DFT results

formula; space group; system; method; remark; result
D019 WCo3; P63/mmc; -3% biaxial strain in the (0001) plane; DFT (r2SCAN); without LO-TO splitting; highest zone-center phonon 345 cm⁻¹
tetragonal V3Pd2; I4/mmm, tetragonal; in the unit cell of V3Au2; DFT (PBEsol); -; density of states within about 0.2 eV of the Fermi level 0.943 states/eV per atom